Calculated properties

Compound & Space group & System & Theory & Maximum S²σ/τ at 300 K [×10¹⁰ W/(m K² s)] & Maximum S²σ/τ at 600 K [×10¹⁰ W/(m K² s)] & Maximum S²σ/τ at 900 K [×10¹⁰ W/(m K² s)] \\
\hline
As2Se2S & C2/m & electrons as charge carriers & HSE06 + SOC & 8.1 & 19 & 36 \\
CuCl & Pa-3 & electrons & HSE06 + SOC & 2.2 & 6.2 & 11 \\